When a Zn atom (bonded to 5 O; 3.07 Å from the defect) at interstitial H (charge -1; as H on metal; nearest metals Zn at 1.7 Å, Zn at 1.7 Å, Zn at 2.8 Å, Zn at 3.1 Å and Ga at 3.2 Å) in amorphous gallium-zinc oxide (1:1 Ga:Zn) is calculated with r²SCAN (remark: not checked against measurements; a learned potential made the glass; usually not the lowest form at this charge; without the cell's charged background, about 0.2 eV higher per unit of positive charge; with the core hole its sign may differ), the initial-state ΔBE(Zn 1s) vs. the Zn mean in the defect-free film is -0.11 eV and the initial-state Zn 1s core-level shift (CLS) from the same atom's binding energy in the pristine structure is -0.12 eV.